Simulation summary

LAK on r2SCAN geometries gives an O atom (bonded to 2 Ga and 1 Zn; 2.80 Å from the defect) at interstitial H (charge -1; as a hydroxyl; nearest metals Ga at 2.4 Å, Zn at 2.5 Å, Ga at 2.7 Å, Zn at 2.8 Å and Ga at 2.9 Å) in amorphous GaZnO_x (Ga/Zn = 2/1) (remark: such values missed their lab check; a learned potential made the glass; metals trap two of the electrons; includes a lasting rearrangement of the glass) a ¹⁷O quadrupole coupling C_Q (eQV_zz/h) of 4.38 MHz. DFT (r2SCAN) predicts that an O atom (bonded to 2 Ga and 1 Zn; 3.95 Å from the defect) at interstitial H (charge -1; as H on metal; nearest metals Zn at 1.6 Å, Zn at 1.7 Å, Zn at 2.8 Å, Zn at 3.1 Å and Zn at 3.2 Å) in amorphous GaZnO_x (Ga/Zn = 1/5) (remark: such values missed their lab check; a learned potential made the glass; usually not the lowest form at this charge; includes a lasting rearrangement of the glass) has a ¹⁷O quadrupole coupling C_Q (eQV_zz/h) of 4.40 MHz and a ηQ of 0.69.